First-principles data

the second transition state for Ge–Sn bond cleavage in GeF3-SnH3 (GeSn cluster model) by HF in aqueous solution (3 further explicit waters, etchant at 1 mol/L, associative path; at this point: Ge-F forms and H transfer) was studied in ωB97M-V/SMD//B3LYP-D4, where its Ge-Sn Wiberg bond order (bond to the leaving group) equals 0.87, its intrinsic atomic orbital charge on the central Ge equals 1.38 e, its intrinsic atomic orbital charge on the leaving Sn equals 0.53 e and its Ge-F Wiberg bond order (forming bond) equals 0.26.
Within LAK, hexagonal Re2Zr [P63/mmc] (at the r2SCAN equilibrium geometry) is found to have a ballistic conductance per area (across the (0001) plane) of 0.665 ×10¹⁵ S/m², a ballistic conductance per area (across the (10-10) plane) of 0.605 ×10¹⁵ S/m², a ballistic conductance per area (across the (11-20) plane) of 0.614 ×10¹⁵ S/m² and a ballistic conductance per area (across the (10-11) plane) of 0.638 ×10¹⁵ S/m².
Within DFT-HSE06, (Cr_MoV_Te) pair in suspended monolayer 2H-MoTe2 (remark: not checked against measurements) is found to have a binding energy (positive if they attract) (between neutral defects) of 0.84 eV.
Within PBE0-D3(BJ), the gas-phase reaction SiMe3(acac) → SiMe2(acac) + Me (acac: acetylacetonato) is found to have a bond dissociation enthalpy at 298 K of 171.2 kJ/mol and a reaction entropy at 298 K and 1 bar of 136 J/(mol K).
Within DFT-HSE06, the N_{O}-H_{i} associate in monoclinic ZrO2 [P21/c] (charge +1, spin 1/2, on the O site with 3 Zr at a mean 2.09 Å, about C1 symmetry, nucleus: O with 3 Zr at 2.07 to 2.15 Å, 2.67 Å from the atom with the most spin) (remark: this charge is never the stable one) is found to have an isotropic ¹⁷O hyperfine coupling a of -3.26 MHz, an axial ¹⁷O hyperfine coupling b (A∥ = a + 2b) of -3.18 MHz, a quadrupole coupling eQVzz/h of ¹⁷O of 0.93 MHz, a field-gradient asymmetry η of 0.34, a net spin on the atom (in its Voronoi cell) of 0.016 electrons and a net s spin on the atom (in its PAW sphere) of 0.001 electrons.
Within ωB97X-D3(BJ), gaseous BFCl⁺ (singlet, cation of: chlorofluoroboron) is found to have a zero-point energy of 0.209 eV.
Within rev-vdW-DF2, Ta(NH)Cl5 on N-terminated ε-TaN(10-11) is found to have a net Bader charge on the adsorbate of -1.70 e, a work function change on adsorption (one adsorbate per 1.12 nm²) of 1.18 eV and a highest harmonic wavenumber of the adsorbate of 3292 cm-1.
Within PBEsol ΔSCF on r2SCAN+rVV10 geometries, a surface Co atom (bonded to 9 Co, and to Cl and Hf of the adsorbate; 0.1 Å above the adsorbate-free surface's top heavy atom) beside the adsorbed product of the step HfCl4 → HfCl3* + Cl* on clean Co(0001) surface (1.19 nm⁻² coverage) (remark: its lab check passed, but had no case like this; its calibration, in a metal, may not carry over; the product may have lower forms; about the mean of a spin-split line) is found to have a core-level Co 2p3/2 binding energy (from the Fermi level, calibrated to one measured line) of 778.18 eV.
Within HSE06 on r2SCAN geometries, an O atom (bonded to 2 In and 2 Ga at 1.89 to 2.21 Å) in amorphous In-Ga-Zn oxide (In:Ga:Zn = 1:4:1) (defect-free, quenched sample 2) (remark: such values missed their lab check; a learned potential made the glass) is found to have a quadrupole coupling C_Q of ¹⁷O of 2.19 MHz.
Within r2SCAN+rVV10, a rearranged form of bare monoclinic HfO2(001), after replacing 8.5 O per nm² by S (1.05 nm² surface cell) (remark: a rebuilt layer, which a real surface needn't reach) is found to have a shift of the vacuum level from the unmodified surface (against the potential deep in the slab) of 0.91 eV.
The 42 In atoms in a-In–Ga–Zn–O with cation ratio In:Ga:Zn = 3:1:1 (pristine structure from quench run 4) was studied in DFT-r2SCAN (remark: such values missed their lab check, which had only other elements; a learned potential made the glass), where its mean size of the quadrupole coupling C_Q of ¹¹⁵In (over all) equals 207 MHz, its mean size of the quadrupole coupling C_Q of ¹¹⁵In (over the 20 bonded to 5 O) equals 214 MHz and its mean size of the quadrupole coupling C_Q of ¹¹⁵In (over the 22 bonded to 6 O) equals 201 MHz.
Within r2SCAN+rVV10//rev-vdW-DF2, a (201)-oriented surface of orthorhombic RhSi [Pnma] (outer planes as cut: Si/Si/Rh/RhSi at depths of 0.0/0.4/0.7/1.0 Å, axes: 5.6 × 3.1 × 6.4 Å) (remark: not checked against measurements) is found to have a work function of 4.95 eV.
a pair of neutral Si and Rb atoms in vacuum (lowest-lying state found, measured from the free-atom dissociation limit) was studied in scalar-relativistic r2SCAN (remark: not checked against measurements), where its interaction energy (0.5 Å apart) equals 1071.7 eV, its interaction energy (0.6 Å apart) equals 605.4 eV, its interaction energy (0.7 Å apart) equals 365.2 eV, its interaction energy (0.8 Å apart) equals 237.2 eV, its interaction energy (0.9 Å apart) equals 161.6 eV and its interaction energy (1 Å apart) equals 112.3 eV.
Ga on Si's site next to N on O's site in α-quartz SiO2 [P3221] (charge +1, spin 1/2, about C1 symmetry, nucleus: O with 2 Si at 1.58 to 1.61 Å, 3.55 Å from the atom with the most spin) was studied in PBEsol on HSE06 geometries, where its isotropic ¹⁷O hyperfine coupling a equals -1.02 MHz, its axial ¹⁷O hyperfine coupling b (A∥ = a + 2b) equals -2.79 MHz, its quadrupole coupling eQVzz/h of ¹⁷O equals -4.93 MHz and its net spin on the atom (in its Voronoi cell) equals 0.015 electrons.
the loss of one H atom from adsorbed SiH3 to the Ir(111) surface, leaving SiH2* and H* was studied in harmonic transition-state theory on RPBE//rev-vdW-DF2 (remark: no saddle was found on the path), where its log10 of the forward rate constant in s⁻¹ (200 °C) equals 13.0, its log10 of the forward rate constant in s⁻¹ (300 °C) equals 13.1, its log10 of the forward rate constant in s⁻¹ (400 °C) equals 13.1 and its log10 of the backward rate constant in s⁻¹ (300 °C, per site at unit coverages) equals 5.3.
gaseous SnHBr3 (name: tribromohydridotin) was studied in r2SCAN-D4//ωB97X-D3(BJ) (remark: not checked against measurements), where its vertical ionization energy equals 10.12 eV, its adiabatic ionization energy equals 9.93 eV, its vertical electron affinity equals 0.88 eV, its adiabatic electron affinity equals 2.21 eV and its anion vertical detachment energy equals 3.15 eV.
Within DFT-r2SCAN, the point defect As_{O} in sapphire (Al2O3) is found to have a distance from the As atom to its nearest neighbour, Al (charge 0) of 2.13 Å, a displacement of the As atom from the lattice site (charge 0) of 0.20 Å, a distance from the As atom to its nearest neighbour, Al (charge -1) of 2.11 Å and a displacement of the As atom from the lattice site (charge -1) of 0.15 Å.
Within dielectric-dependent r2SCAN hybrid on r2SCAN geometries, Si-site Ti impurity at the 90-degree Shockley partial dislocation in cubic Si [Fd-3m] (Burgers vector 1/6⟨112⟩, line along ⟨110⟩, glide plane (111), core structure: glide set, with the double-period reconstruction, one defect per 15.4 Å of line) (remark: the same calculation in r2SCAN missed its lab check) is found to have a binding energy to the dislocation (positive if they attract, charge 0) of 0.98 eV.
Within r2SCAN ΔSCF, a Zn atom (neighbours O at 1.93, 1.96, 1.96 and 2.11 Å; nearest metal Ga at 2.93 Å) in amorphous InGaZnO4 of low density (5.24 g/cm³) (defect-free, quenched sample 8) (remark: not checked against measurements; a learned potential made the glass) is found to have a core-level Zn 2p binding-energy shift (relative to its element's mean in the defect-free film) of 0.02 eV.
SiC (polytype 3C, space group F-43m, dopant Te, Si-site dopant occupancy 3.12%, concentration 1.5×10²¹ cm⁻³) (periodically repeated neutral impurity with -43m point symmetry, at the pure host's r2SCAN lattice constants, SOC not included) was studied in TASK on r2SCAN geometries (remark: the same calculation in HSE06 missed its lab check; another form is close in energy, and other methods may prefer it), where its calculated change in the band gap on doping (between the host-like band edges) equals -0.160 eV.
gaseous P(OEt)3 was studied in PBE0-D3(BJ), where its shortest P-O distance (centre to ligand) equals 1.609 Å, its longest P-O distance (centre to ligand) equals 1.642 Å, its intrinsic atomic orbital charge on the central P equals 1.24 e and its Bader charge on the central P equals 2.30 e.
Within HSE06-D3//r2SCAN+rVV10, C2H6 adsorbed on AlN(0001), with NH2 on three in four of the top Al atoms and NH3 on the rest (coverage 1.00 per nm², intact) (remark: not checked against measurements; the slab has an unscreened polarization field) is found to have an adsorption energy (negative if bound) of -0.22 eV.
The point defect Mn_{Co} in cubic CoSi [P213] was studied in DFT-PBEsol (remark: it's magnetic in only some functionals), where its local magnetic moment of the Mn defect atom along the cell's equals 0.00 μB.
Within r2SCAN-D4//ωB97X-D3(BJ), gaseous Hf(SiMe3)(OMe)3 (name: trimethoxo(trimethylsilyl)hafnium) (remark: not checked against measurements) is found to have a vertical ionization energy of 7.37 eV and an adiabatic ionization energy of 6.71 eV.